amorphous SiO$_{2}$ with an OH coverage of 4.1 nm⁻², etch step (*O)2SiF(OH) + HF(g) → (*O)2SiF2 + H2O(g) (HF replacing OH), Si site with initial d(Si–F) = 1.59 Å and d(Si–O) = 1.59, 1.61, 1.63 Å, 1.45 nm² supercell by r2SCAN+rVV10 (remark: this method missed its lab check on barriers; one patch of a glass that a learned potential made; one site of one small amorphous model; the reference surface relaxed to a lower form; the surface is metastable, as it has a lower form) → activation barrier (from the adsorbed state) 0.89 eV, transition-state energy (relative to the separated reactants) 0.37 eV, reverse barrier (from an intermediate) 1.09 eV
Si(100)-(2×1), with one H on each dimer atom, etch step H2O2(g) → H2O (near the surface, with no covalent bond to it) + O (on a further Si and a further Si), with the surface's Si-Si parted (the first reaction of H2O2 near the Si-Ge back bond of (*Ge)2(*GeH)SiH; Ge in place of three of the site's Si neighbours), 1.18 nm² cell by RPBE//r2SCAN+rVV10 (remark: r2SCAN+rVV10 missed its lab check on barriers; another bond may react more easily) → activation barrier (from the adsorbed state) 0.82 eV, transition-state energy (relative to the separated reactants) 0.97 eV, reverse barrier 4.92 eV, overall barrier (largest rise from any state to a later one) 0.97 eV
amorphous HfO$_{2}$ with 6.7 OH/nm², reaction GaMe3 → GaMe2* + Me* (GaMe3 = trimethylgallium), supercell area of 1.19 nm² by ωB97M-V//r2SCAN+rVV10 (remark: r2SCAN+rVV10 missed its lab check on barriers; one patch of a glass that a learned potential made) → activation barrier (from the adsorbed state) 0.70 eV, transition-state energy (relative to the separated reactants) -0.42 eV